compound	space group	case	theory	remark	result	measured
Ti$_{4}$FeC$_{2}$N$_{3}$	R3m	-	DFT-PBEsol	-	volume 9.2 Å^3/atom	-
TiRu$_{5}$Al$_{4}$	P4/mmm	P = 2.5 GPa	DFT (r2SCAN)	-	dilatation ΔV/V -1.087 %	-
SnTiO$_{4}$	Cc	-	DFT-PBEsol	doubtful	hole conductivity effective mass (directional harmonic mean) 4.433 m_0	-
RhCo$_{2}$Ni	Pmm2	-	DFT (LDA)	-	average DOS within approximately ±0.2 eV of the Fermi level 1.112 states/eV per atom; average Fermi velocity 2.693 10⁵ m/s; spin polarization ratio near the Fermi energy -26.19 %; largest local spin magnetic moment μ$_{spin}$ 1.653 μ_B; magnetocrystalline anisotropy energy E$_{MCA}$ (positive favors an easy axis) -0.040 meV atom⁻¹; magnetocrystalline anisotropy energy density (positive for an easy axis) -0.587 MJ/m³	-
YFeB	P4/nmm	+1% (001) biaxial strain	WC	-	net magnetic moment μ 0.18 μB/atom	-
TiC	P63/mmc	-	GFN1-xTB (tight binding)	-	Debye temperature (elastic) 766.8 K	TiC (Fm-3m): Debye temperature = 841 K
Ba$_{2}$ZrSnO$_{6}$	P4/mmm	-	DFT-PBEsol	-	lowest zone-centre optic mode frequency (negative when imaginary) 83.37 cm-1; mean high-frequency relative permittivity 4.769; static refractive index n(0) averaged over directions 2.184; birefringence (n$_{e}$ − n$_{o}$) 0.005	-
CdMg$_{4}$SeTe$_{4}$	Imm2	-	hybrid DFT (HSE06)	-	calculated direct gap E$_{g}$,dir 2.648 eV; hole conductivity effective mass (directional harmonic mean) 0.480 m_0	-
Cs$_{2}$PdIClBr$_{2}$	Pm	-	DFT (r2SCAN)	-	compression modulus 9 GPa	-
Nb$_{2}$Co$_{4}$Pt$_{3}$	P-3m1	-	DFT (r2SCAN)	doubtful: the cell is unstable against strain in DFT	compression modulus 217 GPa	-
ZrRuFeSn	F-43m	-	SevenNet-0 (machine-learned potential)	-	aggregate compressional wave velocity V$_{P}$ 4.339 km/s; speed of sound (shear waves, polycrystal) 1.323 km/s; Debye temperature (elastic) 177.0 K	-
Sm$_{2}$NiZnO$_{6}$	C2/m	-	PET-OMat-S (machine-learned potential)	without LO-TO splitting	highest phonon wavenumber at q = 0 (without LO–TO splitting) 613 cm-1	-